| Formula | Case | Method | Remark | Desorption energy of the etch product [eV] |
|---|---|---|---|---|
| SnF4(001) | reaction SnH2* + 2 F* → Sn vacancy + SnH2F2(g) at a top Sn atom (originally bonded to 6 F), periodic surface cell, 1.65 nm² in area | ωB97M-V//r2SCAN+rVV10 | not checked against measurements; a state may be metastable | 4.19 |
| fluorinated m-ZrO2(-111) with 18.0 F/nm² | reaction Zr(OH)4* → Zr vacancy + Zr(OH)4(g) at a top Zr atom (originally bonded to 6 F; already out on the surface, 6.4 Å from its lattice site), 1.33 nm² supercell with the surface rebuilt | r2SCAN+rVV10 | not checked against measurements; a state may be metastable; the surface has many rebuilt forms, and lower ones may exist; the surface is metastable, as it has a lower form | 3.95 |